DFT results

According to hybrid DFT (HSE06), an Y-for-Ba substitution (Y_Ba) in orthorhombic BaNiO₂ [#63] has a (+/0) charge transition level above the VBM of 1.87 eV and a (+/0) charge transition level below the CBM of 0.81 eV.

At the r2SCAN+rVV10 level, a randomly substituted solid solution of ZnSnSb₁.₂₅As₀.₇₅ [#122] shows a formation energy from the elements of -0.13 eV per atom.

According to DFT (r2SCAN), the (0001) facet of trigonal Co₂Ga₂Sn [#164] (Ga termination above Co) has a work function φ of 4.81 eV.

At the hybrid DFT (HSE06) level, Ni on Al's site in PKU-5 (Al4B6O15) (site 3a at 0 0 0) shows a (+/0) charge transition level above the VBM of 0.76 eV, a (+/0) charge transition level below the CBM of 7.00 eV, a (0/−) charge transition level above the VBM of 1.93 eV, a (0/−) charge transition level below the CBM of 5.84 eV, a (−/2−) charge transition level above the VBM of 7.27 eV and a (−/2−) charge transition level below the CBM of 0.49 eV.